Calculated properties

## TiCo2Bi [Fm-3m], on the lattice of TiCo2Sn
DFT-LDA results
magnetization M: 0.00 μB per atom

## NbMo2ReS8 [P3m1]
PBE+D3(BJ) results
magnetization M: 0.03 μB per atom

## Co-Ni-Cu compound CoNiCu2 [P4mm, No. 99], -1.2% isotropic strain within the (001) plane
DFT (PBEsol) results
magnetization M: 0.49 μB per atom

## bismuth iron oxide [R3c, No. 161], -0.5% isotropic strain within the (0001) plane
DFT-LDA results
remark: not the ground state
magnetization M: 0.62 μB per atom
measured: BiFeO3 (perovskite): saturation moment per atom 0.01 μB (in a saturating field, 5 K, weak ferromagnetism of canted antiferromagnet, epitaxial film, SQUID magnetometry)